NaS<sub>2</sub>Y (R-3m); PBEsol; formation enthalpy: -1.91 eV/atom
rock-salt ZrN (Fm-3m); AM05 (remark: without LO-TO splitting); ω<sub>max</sub>(Γ): 501 cm^-1
Ba<sub>2</sub>LuMn<sub>4</sub>O<sub>8</sub> (Cmmm); r²SCAN; net magnetization: 1.19 μ_B/atom
CoZnO2 (P3m1), P3m1 order with 50% unlike pairs; PBE; net magnetization: 0.75 μ_B/atom
Mg<sub>3</sub>MnSeTe<sub>3</sub> (Amm2), at a pressure of 4 GPa; vdW-DF-cx; maximum local spin moment: 4.357 Bohr magnetons
antiperovskite InLa<sub>3</sub>N (Pm-3m), -2% isotropic strain within the (001) plane; MACE-MPA-0 (machine-learned potential) (remark: without LO-TO splitting); ω<sub>max</sub>(Γ): 206 cm^-1
ordered Ge<sub>0.5</sub>Si<sub>0.5</sub>O<sub>2</sub> (Cmmm), +2% strain applied along the [001] axis; PBEsol; calculated VBM–CBM gap: 2.70 eV
AlInN<sub>3</sub>Sc (P3m1), +1.5% axial strain along [11-20] at fixed cross-section; PBEsol; calculated VBM–CBM gap: 1.23 eV
Li<sub>2</sub>O<sub>6</sub>TiW (R3), +2.4% axial strain along [0001] at fixed cross-section; RPBE; calculated direct band gap: 3.001 eV
TiF2Br2 (Cmmm), +1% biaxial strain in the (010) plane; PBE+D3(BJ); mean atomic volume: 24.9 Å³ per atom
C<sub>3</sub>Hf<sub>4</sub>N (Pm-3m); PBEsol; formation enthalpy: -1.32 eV/atom
hcp Pd; r²SCAN (remark: without LO-TO splitting); ω<sub>max</sub>(Γ): 213 cm^-1
InAlN2 (P3m1); LDA; calculated VBM–CBM gap: 1.02 eV; vs measured: Al0.5In0.5N (alloy, wurtzite, P63mc): optical gap 2.56 eV (film, sputtered on sapphire, degenerate n-type 10^20-10^21 cm-3, Burstein-Moss shifted)
S<sub>2</sub>Se<sub>2</sub>SnV, ultrathin sheet, uniaxial strain of +1.5% in the sheet plane, transverse to the shortest primitive vector; PBE; E<sub>vac</sub> − E<sub>F</sub>: 5.68 eV
SSb<sub>2</sub>SeTe (R3m); PET-MAD-S 1.6+D3(BJ) (machine-learned potential); Voigt–Reuss–Hill shear modulus: 18.16 GPa; aggregate Young's modulus Y (VRH): 45.19 GPa; single-crystal elastic constant C11: 76.88 GPa; single-crystal elastic constant C12: 23.58 GPa; single-crystal elastic constant C13: 18.90 GPa; single-crystal elastic constant C33: 26.89 GPa
PbSTeZn (R3m); PBEsol (remark: without LO-TO splitting); ω<sub>max</sub>(Γ): 229 cm^-1
GeIr<sub>2</sub>Ni<sub>2</sub>Si (P3m1); WC (remark: doubtful: it includes the strain energy of another functional's geometry); formation enthalpy: -0.31 eV/atom
AsIn<sub>2</sub>N (P3m1), +0.5% isotropic strain within the (0001) plane; PBEsol; average DOS within approximately ±0.2 eV of the Fermi level: 0.192 states/eV per atom; E<sub>strain</sub>: 0.383 meV/atom; half-trace of the in-plane stress tensor (compression negative): 0.645 GPa
ordered Ge<sub>0.25</sub>Sn<sub>0.75</sub> (P2/m); optB88-vdW (remark: doubtful); average DOS within approximately ±0.2 eV of the Fermi level: 0.112 states/eV per atom
C<sub>7</sub>HfSi<sub>6</sub> (R3m); MACE-MPA-0 (machine-learned potential); formation enthalpy: -0.15 eV/atom
HfZrAs4 (Pmn21), -3% biaxial strain in the (100) plane; revPBE; average DOS within approximately ±0.4 eV of the Fermi level: 0.174 states/eV per atom; E<sub>strain</sub>: 23.74 meV/atom; half-trace of the in-plane stress tensor (compression negative): -6.534 GPa
PdPtS<sub>2</sub>Se<sub>2</sub> (P2<sub>1</sub>/c), +0.8% isotropic strain within the (001) plane; PBEsol; longest Pd–neighbour distance in the first coordination sphere: 2.425 Å; out-of-plane strain normal to (001): -0.205 %
O<sub>6</sub>Pb<sub>2</sub>SnZr (P4/mmm); LDA; calculated direct band gap: 2.289 eV
Al<sub>2</sub>BaO<sub>6</sub>Ti (P4/mmm), lattice parameters set to SrAl<sub>2</sub>TiO<sub>6</sub> values; r²SCAN; direction-averaged hole mass m<sub>h</sub> (harmonic mean): 1.750 mₑ